GaAl (C2/m), neutral Al vacancy, 36-atom cell, Al-rich by PET-MAD-S 1.6 (machine-learned potential) => defect formation enthalpy ΔHf 0.1 eV
SnHf2Ba3O9 (P-3m1), neutral Ba vacancy (site 2 of 2), 30-atom cell, from the pure elements by PET-OMat-S (machine-learned potential) => defect formation enthalpy ΔHf 8.3 eV
Ge4SSeTe2 (Pm), neutral Te vacancy (site 1 of 2), 32-atom cell, from the pure elements by r²SCAN+rVV10 (remark: doubtful: it includes the strain energy of another functional's geometry) => defect formation enthalpy ΔHf 2.3 eV
ScMg2 (P63/mmc), neutral Mg vacancy, 24-atom cell, Mg-rich by MACE-MPA-0 (machine-learned potential) => defect formation enthalpy ΔHf 1.1 eV
α-ThSi2-type LaSi2 (I41/amd), neutral Si vacancy, 30-atom cell, La-rich by DFT-r2SCAN => defect formation enthalpy ΔHf -0.8 eV
ZnCdSi2O6 (R3), neutral Si vacancy (site 2 of 2), 40-atom cell, from the pure elements by DFT-r2SCAN (remark: doubtful: it includes the strain energy of another functional's geometry) => defect formation enthalpy ΔHf 14.0 eV
NiCoSi4 (R-3m), neutral Co-on-Si antisite (next to 4 Ni), 48-atom cell, from the pure elements by DFT-PBEsol (remark: doubtful: it includes the strain energy of another functional's geometry) => defect formation enthalpy ΔHf 1.0 eV
La3Cs3Si2I4 (Cc), neutral I vacancy (site 2 of 4), 24-atom cell, from the pure elements by DFT-PBE => defect formation enthalpy ΔHf 3.5 eV
zinc-blende AlP, neutral Al vacancy, 32-atom cell, Al-rich by PET-OMat-S+D3(BJ) (machine-learned potential) => defect formation enthalpy ΔHf 5.4 eV
ZrTi2N3 (P-3m1), neutral Ti vacancy, 24-atom cell, from the pure elements by DFT-r2SCAN => defect formation enthalpy ΔHf 3.5 eV
WNbSe2Te2 (P3m1), neutral W-on-Te antisite (next to 3 W), 24-atom cell, from the pure elements by PET-OMat-S (machine-learned potential) (remark: doubtful: it includes the strain energy of another functional's geometry) => defect formation enthalpy ΔHf 4.2 eV
ordered In0.5Al1.5O3 (R3), neutral Li interstitial defect, 40-atom cell, from the pure elements by PBE+rVV10L (remark: doubtful: it includes the strain energy of another functional's geometry) => defect formation enthalpy ΔHf 1.1 eV
SnGe3Se2Te2 (Pm), neutral Te-on-Se antisite (3-fold site), 32-atom cell, from the pure elements by DFT-PBE => defect formation enthalpy ΔHf 0.4 eV
hexagonal YSi2, neutral Y vacancy, 24-atom cell, Y-rich by PET-MAD-S 1.6 (machine-learned potential) => defect formation enthalpy ΔHf 3.2 eV
ordered W0.5Mo0.5Te2 (P-6m2), neutral Te vacancy (next to 3 Mo), 24-atom cell, from the pure elements by rev-vdW-DF2 => defect formation enthalpy ΔHf 2.9 eV
ReMo3S7Te (P3m1), neutral Re-on-Mo antisite (site 1 of 3), 36-atom cell, from the pure elements by rev-vdW-DF2 (remark: doubtful: it includes the strain energy of another functional's geometry) => defect formation enthalpy ΔHf 1.8 eV
In4P2AsSb (R3m), neutral P vacancy (site 2 of 2), 32-atom cell, from the pure elements by PBE+D3(BJ) (remark: doubtful: it includes the strain energy of another functional's geometry) => defect formation enthalpy ΔHf 2.1 eV
InMnO3 (P63/mmc), neutral O vacancy (3-fold site), 30-atom cell, from the pure elements by DFT-r2SCAN (remark: not the ground state; doubtful: it includes the strain energy of another functional's geometry) => defect formation enthalpy ΔHf 4.0 eV
MnS (R-3m), neutral H interstitial, 28-atom cell, Mn-rich by DFT-PBE => defect formation enthalpy ΔHf 1.6 eV
ordered WS1.5Se0.5 (P3m1), neutral W vacancy (next to 6 S), 24-atom cell, from the pure elements by SCAN (remark: doubtful: it includes the strain energy of another functional's geometry) => defect formation enthalpy ΔHf 6.3 eV
ordered In0.5Ga0.5N (P3m1), neutral N vacancy (site 2 of 6), 36-atom cell, from the pure elements by DFT (LDA) (remark: doubtful: it includes the strain energy of another functional's geometry) => defect formation enthalpy ΔHf 2.4 eV
ilmenite-type NiMnO3, neutral O vacancy, 40-atom cell, from the pure elements by DFT-PBEsol => defect formation enthalpy ΔHf 3.6 eV
Na3As (P63/mmc), neutral Na-on-As antisite, 24-atom cell, Na-rich by optB88-vdW (remark: doubtful: it includes the strain energy of another functional's geometry) => defect formation enthalpy ΔHf 1.9 eV
Pd3Cu (I4/mmm), neutral Pd vacancy (site 1 of 2), 32-atom cell, Cu-rich by PET-OMAD-S (machine-learned potential) => defect formation enthalpy ΔHf 1.4 eV